At the PBEsol level, InGa4P3Sb2 (space group R3m) (+1.5% (0001) biaxial strain) shows an energy relative to the unstrained cell of 4.639 meV/atom and a mean in-plane stress, positive in tension of 1.978 GPa.

At the EAM (force field) level, α-Ti (space group P63/mmc) (+1.2% biaxial strain in the (10-10) plane) shows a lowest optical phonon at the zone centre (negative if imaginary) of 138.4 cm⁻¹.

At the HSE06 level, Ni3S (space group Cmcm) shows a volume of 12 Å³/atom.

At the MS-B86bl level, Mg3Co4Si4 (space group I-43m) shows a density of states within about 0.4 eV of the Fermi level of 0.426 states/eV per atom.

At the SCAN+rVV10 level, Co2PbGe2 (space group P-3m1) shows a theoretical band gap of 0.0 eV.

According to revTPSS, Al2Sn2Se3S (space group Fmm2) has a density of states within about 0.4 eV of the Fermi level of 0.281 states/eV per atom.

According to SCAN+rVV10, Mg2Cd5S7 (space group R3m) (remark: doubtful: it includes the strain energy of another functional's geometry) has a formation energy of -1.0 eV/atom.

According to LDA, Mg3N2 (space group R-3c) (4 GPa) has a volume of 11 Å³/atom.

At the PET-OMAD-S (machine-learned potential) level, BaAgAl3 (space group I4mm) shows a bulk modulus of 55 GPa.

At the r²SCAN level, TiAuZnAl (space group Pmmm) shows a density of 8.983 g/cm³, a mean distance to the nearest neighbour of 2.788 Å, a lattice constant a of 3.878 Å, a lattice constant b of 4.006 Å, a lattice constant c of 4.012 Å and a mean distance from the Al site to its 12 nearest neighbours of 2.804 Å.

According to HSE06, NbPdAl (space group P6_3/mmc) has a density of states within about 0.2 eV of the Fermi level of 0.545 states/eV per atom, a shear modulus (Hill average) of 50.61 GPa, a Young's modulus (Hill average) of 138.3 GPa, an elastic constant C11 of 284.2 GPa, an elastic constant C12 of 132.6 GPa and an elastic constant C13 of 123.6 GPa.

According to HSE06, Ga3AlNSbAs2 (space group Pm) has a volume of 21 Å³/atom.

At the HSE06+D3 level, GaBr2I (space group P-1) (2 GPa) shows a theoretical band gap of 3.6 eV.

At the HSE06 level, Pt6AuBi (space group Fm-3m) (remark: without LO-TO splitting) shows a highest zone-center phonon of 169 cm-1.

According to LDA, Si2GeSn (space group P3m1) has a density of states within about 0.2 eV of the Fermi level of 0.029 states/eV per atom.

At the r²SCAN+D4 level, Sr2SiF8 (space group C2/m) shows a lowest optical phonon at the zone centre (negative if imaginary) of 76.13 cm⁻¹, a mean electronic relative permittivity of 2.042 and a long-wavelength refractive index (mean over directions) of 1.429.

According to optB86b-vdW, Pt3Rh (space group Pm-3m) (remark: doubtful) has a mean Fermi velocity of 3.079 10⁵ m/s.

At the BEEF-vdW level, CuLi (space group Pm-3m) (on the lattice of PdLi) (remark: without LO-TO splitting) shows a highest zone-center phonon of 297 cm-1.

According to r²SCAN, ScZr3N (space group Pm-3m) has a bulk modulus of 128 GPa.

According to r²SCAN, Hg4Sn3PbS4 (space group P3m1) (remark: doubtful: it relaxed to a cell whose proportions differ from the given one's by over 8%) has an electron effective mass of 0.25 m_e.

At the HSE06 level, BaSr3AsBiO (space group I4mm) shows a density of 5.364 g/cm³, a mean distance to the nearest neighbour of 2.880 Å, a lattice constant a of 4.949 Å, a lattice constant c of 17.70 Å, a mean distance from Sr to its nearest neighbour of 2.743 Å and a mean distance from Ba to its nearest neighbour of 2.674 Å.

At the vdW-DF3-opt2 level, CsKAgSb (space group Ama2) shows an electron effective mass of 0.24 m_e.

According to HSE06, LiRuBi2O6 (space group R3) (remark: not the ground state) has a volume of 13 Å³/atom.

According to HSE06, In3GaSe6 (space group R3) has a volume of 25 Å³/atom.

According to PBEsol, Ba3SeO6 (space group R-3) has a shear modulus (Hill average) of 25.23 GPa, a Young's modulus (Hill average) of 70.12 GPa, an elastic constant C11 of 143.5 GPa, an elastic constant C12 of 87.16 GPa, an elastic constant C13 of 85.66 GPa and an elastic constant C33 of 148.8 GPa.

At the MACE-MPA-0 (machine-learned potential) level, Li4OBrI (space group I4mm) (remark: without LO-TO splitting) shows a highest zone-center phonon of 535 cm-1.

At the HSE06 level, BeSiB (space group F-43m) shows a density of states within about 0.2 eV of the Fermi level of 0.316 states/eV per atom and a mean Fermi velocity of 10.95 10⁵ m/s.

According to PBEsol, Rb2TeCl4I2 (space group I4/m) has a volume of 35 Å³/atom.

At the rVV10 level, PtPdSe4 (space group C2/m) (+1.5% biaxial strain in the (100) plane) shows a lowest optical phonon at the zone centre (negative if imaginary) of 81.79 cm⁻¹.

According to MACE-MPA-0 (machine-learned potential), Na2CoSnI6 (space group R3) has a volume of 37 Å³/atom.

At the LAK level, Hf3NbC4 (space group Pm-3m) (lattice fixed to that of Hf3ZrC4) shows a density of states within about 0.2 eV of the Fermi level of 0.179 states/eV per atom.

At the HSE06+BSE level, MgGeP2O8 (space group C2/m) shows a binding energy of the lowest direct exciton of 0.897 eV and a refractive index at 589 nm with excitons of 1.713.